According to RPBE, the (010) surface of Ni2PAs (space group C2/m) (7.0 Å film) has a density of states within about 0.2 eV of the Fermi level of 0.470 states/eV per atom. According to WC, B19 TiPt (space group #51) has a density of states within about 0.2 eV of the Fermi level of 1.016 states/eV per atom and a mean Fermi velocity of 3.376 10⁵ m/s. At the revPBE level, InScNBi (space group #156) shows a density of states within about 0.2 eV of the Fermi level of 0.422 states/eV per atom and a mean Fermi velocity of 4.158 10⁵ m/s. At the DFT (PBEsol) level, a (110)-oriented NiRu surface (space group #123) (7.2 Å thick film) shows a density of states within about 0.2 eV of the Fermi level of 1.711 states/eV per atom. According to DFT (PBEsol), a (100)-oriented TiVO4 surface (space group #65) (6.4 Å thick film) (remark: doubtful) has a density of states within about 0.2 eV of the Fermi level of 0.220 states/eV per atom and a spin polarisation near the Fermi level of 94.02 %. At the PBE+D3(BJ) level, the (10-10) surface of delta-AuSn (space group P63/mmc) (15.0 Å film) shows a density of states within about 0.2 eV of the Fermi level of 0.423 states/eV per atom. At the r2SCAN+rVV10 level, the (110) surface of CaGa2C2 (space group P2/m) (7.7 Å film) (remark: doubtful) shows a density of states within about 0.2 eV of the Fermi level of 0.241 states/eV per atom. At the DFT-LDA level, a (0001) film of Ni (about 8 Å thick) shows a density of states within about 0.2 eV of the Fermi level of 1.937 states/eV per atom, a spin polarisation near the Fermi level of -81.71 % and a largest spin moment on one atom of 0.684 μB. According to r2SCAN meta-GGA, the (10-10) surface of W2MoN3 (space group P-62m) (17.2 Å film) has a density of states within about 0.2 eV of the Fermi level of 0.521 states/eV per atom. According to DFT (PBE), a (10-10)-oriented Sc2Pb surface (space group #194) (17.8 Å thick film) has a density of states within about 0.2 eV of the Fermi level of 1.639 states/eV per atom. At the DFT (PBE) level, the (0001) surface of TaGe2 (space group P6222) (11.2 Å film) shows a density of states within about 0.2 eV of the Fermi level of 0.709 states/eV per atom. According to BLYP, Hf4AuZn (space group #12) has a density of states within about 0.2 eV of the Fermi level of 0.621 states/eV per atom. At the DFT-LDA level, a (010)-oriented W3Re surface (space group #71) (4.4 Å thick film) shows a density of states within about 0.2 eV of the Fermi level of 0.866 states/eV per atom. At the LDA (VWN) level, RuPt (space group #187) shows a density of states within about 0.2 eV of the Fermi level of 1.383 states/eV per atom and a mean Fermi velocity of 3.597 10⁵ m/s. At the optB88-vdW level, a freestanding sheet of TiSSe (space group #186) (1L nanosheet) shows a density of states within about 0.2 eV of the Fermi level of 0.201 states/eV per atom. According to DFT (PBE), a (11-20)-oriented TaNbC2 surface (space group #166) (4.7 Å thick film) has a density of states within about 0.2 eV of the Fermi level of 0.596 states/eV per atom.